{"compound": "Be2CaP2", "space_group": "No. 164", "method": "perturbation theory for the dielectric response (r2SCAN)", "optical dielectric constant entering the Fröhlich polaron model": 8.63}
{"compound": "Co4NaCsAs4", "space_group": "No. 123", "method": "DFT-r2SCAN", "formation energy from the elements [eV atom⁻¹]": -0.34}
{"compound": "Sn2AlHo2", "space_group": "No. 127", "method": "DFT-r2SCAN", "crystal density [g/cm^3]": 7.98, "density of states at the Fermi level [per eV per atom]": 0.468}
{"compound": "Ga2Ca2Te", "space_group": "No. 166", "method": "DFT-r2SCAN", "theoretical electronic band gap [eV]": 0.00}
{"compound": "AgO", "space_group": "C2/c", "method": "r2SCAN+rVV10", "formation energy from the elements [eV atom⁻¹]": -0.18, "experiment": "AgO (P21/c): formation enthalpy = -3 kcal/mol (298 K)"}
{"compound": "Li4P", "space_group": "No. 166", "method": "DFT-r2SCAN", "cell volume per atom [Å³ per atom]": 14.0}
{"compound": "Pd2MgY2", "space_group": "No. 127", "method": "DFT-r2SCAN", "formation energy from the elements [eV atom⁻¹]": -0.78}
{"compound": "ScTeCl", "space_group": "No. 59", "method": "DFT-HSE06", "theoretical electronic band gap [eV]": 0.99}
{"compound": "Hg3Sr", "space_group": "No. 194", "method": "DFT-r2SCAN", "magnetic moment [μB/atom]": 0.00}
{"compound": "InTiZrN", "space_group": "No. 164", "method": "DFT-r2SCAN", "cell volume per atom [Å³ per atom]": 16.0}
{"compound": "AlIrTh", "space_group": "No. 189", "method": "DFT-PBEsol", "300 K nanowire resistivity for a square cross section 8 nm on a side [μΩ cm]": 37.8}
{"compound": "AlYbSi", "space_group": "No. 63", "method": "DFT-r2SCAN", "cell volume per atom [Å³ per atom]": 19.3}
{"compound": "MoAlB MAB phase", "space_group": "Cmcm", "method": "DFT-r2SCAN", "r2SCAN electron-phonon resistivity at room temperature in the lowest-resistivity direction [μΩ cm]": 12.09, "ratio of the largest to the smallest principal resistivity calculated with r2SCAN": 6.58, "phonon-limited resistivity at 77 K from the Ziman formula (r2SCAN) [μΩ cm]": 1.82, "phonon-limited temperature coefficient of resistivity α (r2SCAN, 300 K) [% per K]": 0.439, "Drude relaxation time at room temperature (r2SCAN) [fs]": 22.8, "Drude plasma frequency calculated with r2SCAN [eV]": 3.14}
{"compound": "CdHg2PdLi4", "space_group": "No. 166", "method": "DFT-r2SCAN", "formation energy from the elements [eV atom⁻¹]": -0.35}
{"compound": "TlTaF6", "space_group": "R-3", "method": "DFT-HSE06", "theoretical electronic band gap [eV]": 6.27}
{"compound": "Pb5Sr3TeBr14", "space_group": "No. 8", "method": "HSE06+D3", "formation energy from the elements [eV atom⁻¹]": -1.48}
{"compound": "Ba3PbCl8", "space_group": "I4/mmm", "method": "DFT-HSE06", "theoretical smallest direct gap [eV]": 5.76}
{"compound": "Co2NiBe5", "space_group": "P4/mmm", "method": "DFT-PBEsol", "theoretical electronic band gap [eV]": 0.00}
{"compound": "LiMnSb", "space_group": "P4/nmm", "method": "DFT-HSE06", "theoretical smallest direct gap [eV]": 1.78}
{"compound": "Al2Cu2YLi", "space_group": "No. 65", "method": "DFT-r2SCAN", "electrical resistivity at 300 K [μΩ cm]": 18.6}
{"compound": "Th3C2N", "space_group": "No. 164", "method": "DFT-PBEsol", "electrical resistivity at 300 K [μΩ cm]": 46.4}
{"compound": "Sn2HgBr6", "space_group": "No. 12", "method": "r2SCAN+rVV10", "remark": "without LO-TO splitting", "highest-frequency Γ mode without LO–TO splitting [cm^-1]": 162}
{"compound": "silicon(IV) selenide (SiSe2)", "space_group": "No. 14", "method": "r2SCAN+rVV10", "crystal density [g/cm^3]": 3.87, "energy relative to competing phases [meV atom⁻¹]": -504, "cohesive energy Ec [eV atom⁻¹]": 3.91, "experiment": "SiSe2 (Ibam): density = 3.65 g/cm³; SiSe2 (phase not stated): cohesive energy = 3.61 eV per atom (heats of formation)"}
{"compound": "PbMgC2O6", "space_group": "No. 148", "method": "DFT-r2SCAN", "r2SCAN-BTE orientationally averaged lattice thermal conductivity at room temperature in the isotopically pure limit [W/mK]": 2.30, "r2SCAN BTE 4ph share of heat-carrying phonon scattering at room temperature [%]": 26}